Simulation summary

Within r²SCAN with semicore states, a Ga atom (bonded to 4 O at 1.83 to 1.90 Å) in a-GaZnO (Ga:Zn = 5:1) (defect-free, quenched sample 4) (remark: such values missed their lab check; a learned potential made the glass) is found to have a ⁷¹Ga quadrupole coupling C_Q (eQV_zz/h) of 29.0 MHz.
A Ga atom (bonded to 5 O; to 4 O without the defect; 2.75 Å from the defect) at interstitial H (charge -1; as a hydroxyl; nearest metals Ga at 2.6 Å, Ga at 2.7 Å, Ga at 2.8 Å, Ga at 2.9 Å and Ga at 3.0 Å) in a-InGaO (In:Ga = 1:5) was studied in LAK on r²SCAN geometries (remark: such values missed their lab check; a learned potential made the glass; metals trap two of the electrons, and in HSE06 such forms are almost never as stable as charge +1; includes a lasting rearrangement of the glass), where its ⁷¹Ga quadrupole coupling C_Q (eQV_zz/h) equals -21.6 MHz.
Within HSE06 on r²SCAN geometries, a Ga atom (with a share of the trapped electrons; neighbours O at 1.88, 1.94, 1.96 and 2.03 Å; nearest metal Ga at 2.57 Å; 4.29 Å from the defect) at interstitial H (charge -1; as a hydroxyl; nearest metals Ga at 2.4 Å, In at 2.4 Å, Ga at 2.5 Å, Zn at 2.6 Å and Ga at 2.7 Å) in amorphous In-Ga-Zn oxide (In:Ga:Zn = 1:4:1) (remark: such values missed their lab check; a learned potential made the glass; metals trap two of the electrons, and in HSE06 such forms are almost never as stable as charge +1) is found to have a ⁷¹Ga quadrupole coupling C_Q (eQV_zz/h) of 10.2 MHz and an electric field gradient asymmetry parameter of 0.42.
A Ga atom (bonded to 4 O; 3.43 Å from the defect) at an O vacancy holding one H (charge -1; as H on metal; the missing O was bonded to 3 Ga; nearest metals Ga at 1.4 Å, Ga at 1.7 Å, Ga at 2.1 Å, Ga at 3.1 Å and Ga at 3.5 Å) in amorphous Ga2O3 was studied in r2SCAN (remark: such values missed their lab check; a learned potential made the glass; metals trap two of the electrons), where its ⁷¹Ga quadrupole coupling C_Q (eQV_zz/h) equals 9.7 MHz and its electric field gradient asymmetry parameter equals 0.70.
A Ga atom (bonded to 4 O; 3.97 Å from the defect) at interstitial H (charge -1; as H on metal; nearest metals Zn at 1.7 Å, Ga at 1.7 Å, Ga at 3.2 Å, Ga at 3.3 Å and Ga at 3.4 Å) in amorphous Ga-Zn oxide (Ga:Zn = 2:1) was studied in HSE06 on r²SCAN geometries (remark: such values missed their lab check; a learned potential made the glass; usually not the lowest form at this charge; includes a lasting rearrangement of the glass), where its ⁷¹Ga quadrupole coupling C_Q (eQV_zz/h) equals 24.8 MHz.
A Ga atom (bonded to 4 O; 3.88 Å from the defect) at an O vacancy holding two H (charge 0; as two H on metals; the missing O was bonded to 1 In and 2 Ga; nearest metals Ga at 2.0 Å, Ga at 2.2 Å, In at 2.3 Å, Ga at 2.8 Å and Ga at 3.5 Å) in a-InGaO (In:Ga = 1:2) was studied in HSE06 on r²SCAN geometries (remark: such values missed their lab check; a learned potential made the glass), where its ⁷¹Ga quadrupole coupling C_Q (eQV_zz/h) equals 11.5 MHz.